Calculated properties

cubic BaCaAuP (barium calcium gold phosphide) [F-43m] by WC → elastic stiffness coefficient c44 10.79 GPa, isotropic Poisson ratio (VRH) 0.338, aggregate compressional wave velocity VP 3.407 km/s, speed of sound (shear waves, polycrystal) 1.684 km/s, θD^el 190.1 K
orthorhombic Y2ZrScP2 (yttrium zirconium scandium phosphide) [Immm], +1.6% (001) biaxial strain by PET-OMAD-S (machine-learned potential) → lowest zone-centre optic mode frequency (negative when imaginary) 127.4 cm⁻¹
CuAgHgSnS4 [I-4], +2.25% biaxial strain in the (001) plane by LDA (remark: without LO-TO splitting) → maximum zone-center phonon frequency (no LO-TO splitting) 325 cm⁻¹
tetragonal HfAlC2 (hafnium aluminum carbide) [P4/mmm], +2.4% strain along [001], no Poisson relaxation by r2SCAN → lowest zone-centre optic mode frequency (negative when imaginary) 150.7 cm⁻¹
CsNaMoCl6 [P312] by PBEsol → lowest zone-centre optic mode frequency (negative when imaginary) 10.73 cm⁻¹
MoNi3 [Pm-3n] by PBEsol → G_VRH 44.29 GPa, Hill-averaged Young's modulus 125.5 GPa, elastic stiffness coefficient c11 471.5 GPa, elastic stiffness coefficient c12 140.3 GPa, elastic stiffness coefficient c44 10.15 GPa, isotropic Poisson ratio (VRH) 0.417
trigonal RbCdTlCl6 (rubidium cadmium thallium chloride) [P312] by PBEsol → lowest zone-centre optic mode frequency (negative when imaginary) 43.06 cm⁻¹, average electronic part of the relative permittivity 3.035, long-wavelength index of refraction (isotropic average) 1.742
Sr2Cu2GeSi [P4mm] by PBEsol (remark: without LO-TO splitting) → maximum zone-center phonon frequency (no LO-TO splitting) 274 cm⁻¹
InGa3AlN5 [Imm2] by PET-OMat-S (machine-learned potential) → formation energy per atom -0.6 eV per atom
Mg3Pt2Au [P4/mmm], +1.5% biaxial strain in the (110) plane by HSE06 → electronic DOS in a window of about ±0.2 eV centered on the Fermi energy 0.211 states/eV per atom, strain energy 3.399 meV/atom, avg. in-plane stress (+ = tension) 2.121 GPa
orthorhombic Ca2SnTe3 (calcium tin telluride) [Immm], uniaxial strain ε = +1% along [010] by GLLB-SC → calculated electronic band gap 1.9 eV
trigonal InAl2AsBi2 [P3m1] by LDA (remark: without LO-TO splitting) → maximum zone-center phonon frequency (no LO-TO splitting) 307 cm⁻¹